DFT results

At the r2SCAN level, MgAl2SiC3 (Pbca) shows a formation energy of -0.19 eV/atom.